Formula  Case  Method  Remark  Energy relative to the polar orthorhombic Pca2_1 film [meV per formula unit]
vacancy-compensated Y-doped HfO₂ in the antipolar Pbca structure, 6.25% Y on cation sites, 1.56% V_O on O sites  epitaxial constraint: polar phase (001), biaxial strain +3%, orientation of lowest energy for this phase, 1 SQS, Hf₃₀Y₂O₆₃  HSE06 on r²SCAN+rVV10 geometries  not checked against measurements  -14.0
P42/nmc-phase ZrO₂ with 3.12% O-site vacancies left uncompensated  sharing the in-plane lattice of the polar phase's (111) film at 0% biaxial strain, in the orientation where its own energy is lowest, Zr₃₂O₆₂ computational cell  PBEsol  the same calculation in r2SCAN+rVV10 missed its lab check  21.3
tetragonal (P42/nmc) HfO2 with Be on 3.12% of the cation sites and compensating vacancies on 1.56% of the O sites  clamped to the polar phase's (111) plane at 0% biaxial strain, in its own lowest orientation, one quasi-random Hf31BeO63 cell  PBEsol  the same calculation in r2SCAN+rVV10 missed its lab check; the tetragonal cell is distorted, and is tetragonal only on average  26.7
charge-compensated Sc-doped tetragonal Hf₀.₅Zr₀.₅O₂ (P42/nmc) with Sc on 12.5% of cation sites and vacancies on 3.12% of O sites  epitaxial constraint: polar phase (111), biaxial strain -2%, orientation of lowest energy for this phase, 1 SQS, Hf₁₄Zr₁₄Sc₄O₆₂  r²SCAN+rVV10  this method missed its lab check; the polar phase is strongly distorted  -5.0
vacancy-compensated Nd-doped ZrO₂ in the antipolar Pbca structure, 6.25% Nd on cation sites, 1.56% V_O on O sites  epitaxial constraint: polar phase (001), biaxial strain +2%, orientation of lowest energy for this phase, 1 SQS, Zr₃₀Nd₂O₆₃  LDA  not checked against measurements  -17.7
vacancy-compensated Y-doped Hf₀.₅Zr₀.₅O₂ in the antipolar Pbca structure, 12.5% Y on cation sites, 3.12% V_O on O sites  epitaxial constraint: polar phase (001), biaxial strain +2%, orientation of lowest energy for this phase, 1 SQS, Hf₁₄Zr₁₄Y₄O₆₂  PBEsol  not checked against measurements  -15.2
ZrO₂ (monoclinic, P21/c)  epitaxially strained to the (101) plane of the polar phase at +1% biaxial strain, in its own lowest-energy orientation  r²SCAN  not checked against measurements  74.4
monoclinic Hf₀.₅Zr₀.₅O₂, space group P21/c, doped with lutetium (6.25% of cation sites) and containing 1.56% compensating oxygen vacancies  epitaxial constraint: polar phase (001), biaxial strain 0%, orientation of lowest energy for this phase, 1 SQS, Hf₁₅Zr₁₅Lu₂O₆₃  r²SCAN  not checked against measurements  -39.6